Calculated properties

We ran rev-vdW-DF2 on a two-dimensional structure of Sb<sub>3</sub>AsS<sub>6</sub> (#26) (2L) (remark: doubtful) and found that its ionization energy is 5.86 eV.

When the (010) surface of Cs2SiH2F4 (C2/m) (5.9 Å film) is calculated with optB88-vdW, the ionization energy is 5.80 eV.

We ran LDA on the (1 1 0) facet of NaTl<sub>2</sub>AlF<sub>6</sub> (#225) (5.9 Å slab) and found that its ionization energy is 7.21 eV.

We ran HSEsol on the (0 1 0) facet of Mg<sub>3</sub>HfTi<sub>2</sub>N<sub>6</sub> (#12) (4.6 Å slab) and found that its ionization energy is 4.68 eV.

When the (110) surface of Ga2GeTe (I-42d) (4.2 Å film) is calculated with HISS, the ionization energy is 5.60 eV.

We ran HISS on a two-dimensional structure of Ge<sub>2</sub>PtS<sub>2</sub>Te<sub>2</sub> and found that its ionization energy is 6.56 eV.

We ran PBEsol+U on the (100) surface of CrBO4 (I-4) (4.6 Å film) and found that its ionization energy is 7.56 eV.

We ran GGA-PBEsol on the (1 0 0) facet of Cs<sub>2</sub>MnF<sub>2</sub>Cl<sub>4</sub> (#139) (13.8 Å slab) and found that its ionization energy is 6.57 eV.

We ran LDA on a two-dimensional structure of SiP (#160) (layer number N = 1) and found that its ionization energy is 6.27 eV.

We ran r²SCAN on the (1 1 0) facet of Cs<sub>5</sub>HF<sub>4</sub> (#87) (13.4 Å slab) and found that its ionization energy is 3.22 eV.

When the (11-20) facet of K<sub>3</sub>LaBr<sub>6</sub> (#148) (12.4 Å slab) is calculated with HSE, the ionization energy is 6.93 eV.

We ran r2SCAN+rVV10 on the (11-20) facet of ordered InP<sub>0.25</sub>As<sub>0.25</sub>Sb<sub>0.5</sub> (#156) (6.6 Å slab) and found that its ionization energy is 5.25 eV.

When a (001)-oriented film of InVO<sub>4</sub> (approximately 7 Å thick) is calculated with mTASK, the ionization energy is 6.37 eV.

We ran HSE on the (11-20) surface of Cd4ZnSe5 (R3m) (6.3 Å film) and found that its ionization energy is 6.20 eV.

When the (010) surface of In2PAs (Pmc21) (7.3 Å film) is calculated with HLE17, the ionization energy is 6.09 eV.

When a two-dimensional structure of Ag<sub>2</sub>WSe<sub>4</sub> (#121) (2L) is calculated with HISS, the ionization energy is 5.90 eV.